Simulation summary

At the r²SCAN+rVV10 level, MgAl2Te4 in I-42m, tetragonal (at 300 K) shows a frequency below which heat is carried in 100 nm grains (50%) of 54 cm-1 and a frequency below which heat is carried in 100 nm grains (90%) of 91 cm-1.
According to r²SCAN, K2GdF5 in Pnma, orthorhombic (at 300 K) has a frequency below which heat is carried in 100 nm grains (50%) of 46 cm-1 and a frequency below which heat is carried in 100 nm grains (90%) of 173 cm-1.
According to r²SCAN+rVV10, HfNI in R-3m (at 300 K) has a frequency below which heat is carried in 100 nm grains (50%) of 84 cm-1 and a frequency below which heat is carried in 100 nm grains (90%) of 135 cm-1.
According to r²SCAN, TaN in I41md, tetragonal (at 300 K) has a frequency below which heat is carried in 100 nm grains (50%) of 174 cm-1 and a frequency below which heat is carried in 100 nm grains (90%) of 229 cm-1.
According to r²SCAN, infinite-layer SrCuO2 (at 300 K) has a frequency below which heat is carried in 100 nm grains (50%) of 130 cm-1 and a frequency below which heat is carried in 100 nm grains (90%) of 290 cm-1.
According to r²SCAN, RuGa3 in P42/mnm, tetragonal (at 300 K) has a frequency below which heat is carried in 100 nm grains (50%) of 77 cm-1 and a frequency below which heat is carried in 100 nm grains (90%) of 197 cm-1.
At the r²SCAN+rVV10 level, In4Se3S in P63mc (at 300 K) shows a frequency below which heat is carried in 100 nm grains (50%) of 51 cm-1 and a frequency below which heat is carried in 100 nm grains (90%) of 84 cm-1.
At the r²SCAN+rVV10 level, Sr2MgSbAs in Cmc21 (at 600 K) shows a frequency below which heat is carried in 100 nm grains (50%) of 50 cm-1 and a frequency below which heat is carried in 100 nm grains (90%) of 106 cm-1.